Simulation summary

At the GGA-PBEsol level, Ag1 K1 Rb1 Sb1 (space group No. 40) (remark: doubtful) shows an average ε∞ of 7.280 and a long-wavelength index of refraction (isotropic average) of 2.698.
At the PBEsol+D3(BJ)-ATM level, Br4 Cu2 Zn1 (space group No. 111) (remark: doubtful) shows an average ε∞ of 5.058 and a long-wavelength index of refraction (isotropic average) of 2.249.
At the r²SCAN+D3(BJ)-ATM level, Ca1 Nb2 O6 (space group No. 12) (-0.5% biaxial strain in the (001) plane) shows an average ε∞ of 3.963 and a long-wavelength index of refraction (isotropic average) of 1.991. In the lab, Ca1 Nb2 O6 (fersmite, Pbcn) shows a refractive index of 2.19 (at 589 nm, greatest principal value, natural mineral, about 6 wt% rare-earth oxides and 2 wt% TiO2).
According to LDA, Mg5 S1 Se4 (space group No. 139) (+1.5% biaxial strain in the (001) plane, other dimensions held) has an average ε∞ of 6.547, a long-wavelength index of refraction (isotropic average) of 2.559 and a double refraction (ne − no) of -0.015.